Calculated properties

crystal, symmetry, theory, result
NaSr2AcTe4, P2/m, r2SCAN+rVV10 shifted to the HSE06 gap, "calculated optical absorption onset relative to E_g 0.93 eV; E_onset (direct absorption, α = 10/μm) 3.02 eV; optical absorption coefficient for vertical transitions at a wavelength of 589 nm 0.0091 per μm; ideal solar conversion efficiency of a 0.5 micron thick PV cell without phonon-assisted absorption 5.6 %"
LaYPdZn, Amm2, r2SCAN, average Bader charge of La 1.24 e; average Bader charge of Y 1.55 e; average Bader charge of Pd -1.69 e; average Bader charge of Zn -1.11 e
CuOsCl6, C2/m, r2SCAN+rVV10, effective mass of electrons along the crystallographic c axis 1.1 m₀; b-axis electron effective mass 15 m₀
La3AlSn3, C2/m, r2SCAN, number of electrons in occupied 5d states per La atom 2.2; barycentre of the filled part of the La 5d band referenced to the Fermi energy -1.74 eV; number of electrons in occupied 4f states per La atom 0.1; barycentre of the filled part of the La 4f band referenced to the Fermi energy -1.44 eV; number of electrons in occupied 3p states per Al atom 2.0; barycentre of the filled part of the Al 3p band referenced to the Fermi energy -3.20 eV